compound & symmetry & theory & result \\
\hline
Ca$_3$C$_3$I$_2$ & Cmcm & r²SCAN+rVV10 & calculated density 3.86 g/cm3; decomposition energy (negative if stable) 82 meV atom⁻¹; cohesive energy per atom 4.88 eV/atom \\
Ni$_3$MoO$_6$ & P$\bar{1}$ & r²SCAN+U & calculated density 5.78 g/cm3; decomposition energy (negative if stable) 82 meV atom⁻¹ \\